Computed values

AgSe2O5 (space group C2/c)
functional: r2SCAN+rVV10 shifted to the HSE06 gap
refractive index at a wavelength of 589 nm: 1.85